Within r2SCANh, orthorhombic Ca3O7Sn2 (Cmc2_1, #36) is found to have a formation energy from the elements of -2.61 eV atom⁻¹.